DFT results

Compound  Space group  Case  Functional  Remark  Result
TiTaSiGe  Pmm2  uniaxially strained by +2% along [010]  LDA  -  calculated band gap Eg 0.0 eV
tetragonal yttrium oxychloride  -  biaxially strained by +1.5% in the (001) plane  PBEsol  without LO-TO splitting  highest optical phonon frequency at Γ 501 cm^-1